DFT results

| compound | symmetry | system | method | result |
|---|---|---|---|---|
| ZrTiGe2 | Pmmn | - | PBE | electronic density of states near the Fermi level (within about 0.2 eV) 0.429 states/eV per atom |
| TeN2 | P63/mmc | at the lattice parameters of WN2 | revPBE | electronic density of states near the Fermi level (within about 0.2 eV) 0.315 states/eV per atom |
| NiAs-type ScTe | P63/mmc | - | PBEsol | electronic density of states near the Fermi level (within about 0.2 eV) 0.770 states/eV per atom; average electron speed at the Fermi level 3.226 10⁵ m/s; orientationally averaged unscreened plasma frequency 3.198 eV; ab-plane unscreened plasma frequency 2.886 eV; ħω_p,c 3.745 eV; orientationally averaged ρλ figure of merit 17.70 10⁻¹⁶ Ω m² |
| Co2Ni2GeSi3 | Pm | +2% [001] uniaxial strain, lateral dimensions fixed | PBE | electronic density of states near the Fermi level (within about 0.2 eV) 0.355 states/eV per atom |